rock salt PbTe, (001) surface plane, 16.4 Å thin film by LDA => ionization potential 5.00 eV; vs measured: PbTe (Fm-3m): ionisation energy = 5 eV (photoemission threshold)
MgCd2S3 (space group P63mc), In substituting for Cd (site 2 of 2), 1 in 12 by PBE+D3(BJ) (remark: doubtful: the moment doesn't fit the electron count, so bands are partly filled on this k-mesh) => theoretical largest eigenvalue gap in the neighborhood of the Fermi level 1.261 eV, theoretical E_LUMO − E_HOMO 0.000 eV
GeHfSiO6 (space group P1) by r²SCAN (remark: doubtful: it includes the strain energy of another functional's geometry) => formation energy referenced to the C2 phases of GeSi2O6 and GeHf2O6 17.21 meV/atom
orthorhombic CuTeBr (space group Fddd), 2D slab, 2-layer by PBE+D3(BJ) => mean NN distance 2.497 Å, thickness between the outermost atoms 8.738 Å, mean interlayer d-spacing 5.566 Å